bare (111)-oriented platinum surface, surface Pt atom (bonded to 9 Pt, and to N of the adsorbate; level with the adsorbate-free surface's top heavy atom; one of 3 alike) beside the adsorbed product of the step N2H4 → NHNH2* + H* (N2H4 dissociates at a bond to H), coverage 0.94 × 10¹⁴ cm⁻² by r2SCAN+rVV10 (remark: the program warned about the relaxation's electronic state; the product may have lower forms) → shortest bond length Pt-Pt 2.64 Å, longest bond length Pt-Pt 3.06 Å, bond length Pt-N (to the adsorbate) 2.11 Å